Calculated properties

compound; space group; functional; mean atomic volume [Å3/atom]
hexagonal Mg15Cr; P-6m2; r²SCAN; 22.1